Calculated properties

formula & case & theory & remark & mean energy of the second-lowest majority-spin Ce f level in the conduction band (above the valence band edge) [eV] & bottom of the second-lowest majority-spin Ce f level in the conduction band (above the valence band edge) [eV] & top of the second-lowest majority-spin Ce f level in the conduction band (above the valence band edge) [eV] & filling of the second-lowest majority-spin Ce f level in the conduction band [%] & share on Ce of the second-lowest majority-spin Ce f level in the conduction band [%] \\
\hline
Ce-substituted In2O3 (Ia-3, 6.25% of the In sublattice, dopant concentration 1.9×10²¹ cm⁻³) & ordered array of neutral impurities, 6 nearest-neighbor O, pure host's r2SCAN lattice, local symmetry 2, spin-orbit coupling neglected & LAK on r2SCAN geometries & not checked against measurements; another form is close in energy, and other methods may prefer it; dopant states pin the Fermi level, so the carrier count is an estimate & 4.71 & 4.22 & 5.30 & 0.0 & 88 \\